{"compound": "surface reaction MoN(CO)(ads) → MoN(ads) + CO(ads) on Mo/N-terminated β-Mo2N(001)", "method": "optB88-vdW//rev-vdW-DF2", "remark": "this method puts whole depositions too far uphill", "ΔE_rxn (species adsorbed separately) [eV]": 0.06}